Simulation summary

## aqueous cleavage of the Ge-O bond of GeH2(GeH3)-OH (a cluster model of germanium) by F⁻, explicit solvation by 3 further H2O, 1 mol dm⁻³ etchant, by an associative mechanism
PBE0-D3(BJ)/SMD//B3LYP-D4 results
remark: this method missed its lab check; rough, as its top isn't a saddle
Gibbs energy barrier at 25 °C (largest rise from the reactants or any minimum reached first): 78.5 kJ/mol
log10 of the Eyring rate per bond in s⁻¹ (25 °C, 1 mol/L of etchant): -1.0

## aqueous-phase hydrolysis of the Si-C linkage by H₃O⁺ in the Si(OH)F₂-CH₃ cluster representing a low-κ organosilicate dielectric, explicit solvation by 3 further H2O, 1 mol dm⁻³ etchant, by an associative mechanism
DLPNO-CCSD(T)/CBS//B3LYP-D4 plus ωB97M-V/SMD solvation results
remark: this method missed its lab check; probably too high, as the hydronium must stay beside the bond
Gibbs energy barrier at 25 °C (largest rise from the reactants or any minimum reached first): 202.1 kJ/mol
log10 of the Eyring rate per bond in s⁻¹ (25 °C, 1 mol/L of etchant): -22.6

## the aqueous cleavage of the B-N bond of B(OH)2-NHB(NH2)2 (a cluster model of boron nitride) by H3PO4, 3 further explicit waters, etchant at 1 mol/L, associative path
r²SCAN-D4/SMD//B3LYP-D4 results
remark: this method missed its lab check
Gibbs energy barrier at 25 °C (largest rise from the reactants or any minimum reached first): 36.9 kJ/mol
log10 of the Eyring rate per bond in s⁻¹ (25 °C, 1 mol/L of etchant): 6.3

## hydrolytic Si–Cl bond cleavage by aqueous acid (H₃O⁺) in the SiH₂(SiH₃)–Cl cluster model of halogen-etched Si, explicit solvation by 3 further H2O, 1 mol dm⁻³ etchant, by an associative mechanism
PBE0-D3(BJ)/SMD//B3LYP-D4 results
remark: this method missed its lab check; probably too high, as the hydronium must stay beside the bond
Gibbs energy barrier at 25 °C (largest rise from the reactants or any minimum reached first): 64.8 kJ/mol
log10 of the Eyring rate per bond in s⁻¹ (25 °C, 1 mol/L of etchant): 1.4